## distorted bare cubic TaN(100) surface, reaction MoCl5 → MoCl4* + Cl* at a full inhibitor layer of butylphosphonic acid (bound by BuPO3H2 → PC4H10O3* + ½ H2; 5.2 per nm²), less one molecule per cell,, cell footprint 1.54 nm², gas pressure set to 10 Pa
transition-state theory on optB88-vdW//r²SCAN+rVV10 results
remark: not checked against measurements; each molecule is taken to wait as the bound ion; from a constrained structure, not a true saddle; its electronic state is in doubt; the adsorbed precursor is ionized, so this holds only at about one per cell; the ideal slab's distortion is peculiar to this cell; the reference layer relaxed to a lower form; the top may be a constrained point on the way into the layer; with estimated vibrations
log₁₀ of the forward reaction rate per surface site (s⁻¹) at 400 °C, back reaction ignored: 0.9

## CoSi2(111) (bare, Si-Co-Si termination), reaction MoCl5 → MoCl4* + Cl* at a full inhibitor layer of (dimethylamino)trimethylsilane (bound by SiMe3(NMe2) → SiC5H14N* + H*; 2.7 per nm²), less one molecule per cell,, cell footprint 1.10 nm², gas pressure set to 10 Pa
transition-state theory on rev-vdW-DF2//r²SCAN+rVV10 results
remark: not checked against measurements; from a constrained structure, not a true saddle; the adsorbed precursor is ionized, so this holds only at about one per cell; with estimated vibrations
log₁₀ of the forward reaction rate per surface site (s⁻¹) at 400 °C, back reaction ignored: 4.1

## clean (110) surface of molybdenum, reaction MoCl5 → MoCl4* + Cl* at a full inhibitor layer of phenylphosphonic acid (bound by PhPO3H2 → PC6H6O3* + ½ H2; 2.0 per nm²), less one molecule per cell,, cell footprint 1.54 nm², gas pressure set to 10 Pa
transition-state theory on r²SCAN+rVV10 results
remark: not checked against measurements; with estimated vibrations
log₁₀ of the forward reaction rate per surface site (s⁻¹) at 400 °C, back reaction ignored: 4.1

## amorphous Ta2O5 with 4.7 OH per nm², reaction [C6H6N]* + MoCl5 → Cl* + [C6H6N]MoCl4* at a full inhibitor layer of aniline (bound by aniline + OH* → C6H6N* + H2O; 3.9 per nm²), 1.27 nm² cell, gas at 10 Pa
transition-state theory on optB88-vdW//r²SCAN+rVV10 results
remark: not checked against measurements; from a constrained structure, not a true saddle; its electronic state is in doubt; one patch of a glass that a learned potential made; the adsorbed precursor is ionized, so this holds only at about one per cell; the slab has a lower form; the top may be a constrained point on the way into the layer; the top of the way in, as none of the reaction's own was located; with estimated vibrations
log₁₀ of the forward reaction rate per surface site (s⁻¹) at 400 °C, back reaction ignored: 0.9

## amorphous MoO3 with 4.1 OH per nm² (a model of molybdenum's native oxide), carrying the product of Ru(dmbd)(CO)3 → Ru(dmbd)(CO)2* + CO, reaction Ru(dmbd)(CO)2* + H2 → RuH(dmbd)(CO)2* + H* (with that H on an atom that held the fragment), cell footprint 1.46 nm², gas pressure set to 10 Pa
transition-state theory on r²SCAN+rVV10 results
remark: not checked against measurements; a structure isn't fully relaxed; from a constrained structure, not a true saddle; its electronic state is in doubt; one patch of a glass that a learned potential made; the adsorbed and transition states count from slightly different forms of the surface; the precursor's own reaction is doubtful; the reference surface relaxed to a lower form; with estimated vibrations
log₁₀ of the forward reaction rate per surface site (s⁻¹) at 250 °C, back reaction ignored: -3.0